Formula & Case & Functional & Remark & Lattice thermal conductivity at 300 K with defect scattering from the mass difference only [W/(m·K)] \\
\hline
4H-carborundum & Cu(Si), 4H, hex. Si site, net charge -2, 1 unpaired spin, 1E+20 defects/cc, excl. free-carrier scattering, orientation avg. & PBEsol (partly with r²SCAN force constants) + T-matrix and Boltzmann transport & the same calculation in r2SCAN missed its lab check on dopants that give free carriers; leaves out scattering by the defect's spin or reorientation; rough, as its electronic state depends on the k-points; sensitive to a small gap between the defect's levels & 247 \\